formula & space group & system & functional & energy of formation [eV per atom] & experiment \\
\hline
KLiPbO₂ & C2/m & - & HSE06+D3 & -1.49 & - \\
V-phase Sc₂AlSi₂ & - & - & DFT-r2SCAN & -0.74 & - \\
ReRu₂B₃ & I4₁md & - & DFT-r2SCAN & -0.32 & - \\
Sr2CrMoO5 & I4mm & - & DFT-r2SCAN & -2.47 & - \\
K2Na2O(O2) & P-6m2 & - & DFT-HSE06 & -1.03 & - \\
TaV₂Re₃ & P4/mmm & non-spin-polarized & DFT-r2SCAN & -0.42 & - \\
U3SbO4 & P4/mmm & - & DFT-r2SCAN & -2.97 & - \\
Li2WO4 & P2/c & - & DFT-HSE06 & -2.19 & Li2WO4 (trigonal, R-3): formation enthalpy = -1604 kJ/mol \\
MnNiP & Pnma & - & DFT-PBE & -0.55 & - \\
KClO₄ (potassium chlorate(VII)) & Pnma & - & r2SCAN+rVV10 & -0.80 & formation enthalpy = -103.2 kcal/mol (single crystal, 298 K) \\
Co₂P (dicobalt phosphide) & P6̄2m & - & DFT-PBE & -0.50 & Co2P (Pnma): formation enthalpy = -45 kcal/mol, or -0.65 eV/atom (298 K) \\
Pd₅PtSn₃ & P6₃/mcm & - & DFT-r2SCAN & -0.47 & - \\
PdPtF₆ & R3̄ & - & DFT-r2SCAN & -1.52 & - \\
LiCuMgS₂ & P2₁/m & - & r2SCANh & -1.20 & - \\
Li₂MnBr₄ & Cmmm & - & r2SCAN+U+rVV10 & -1.53 & - \\
CsSnI₃ (cesium tin triiodide) & Cmcm & - & r2SCAN+rVV10 & -1.06 & - \\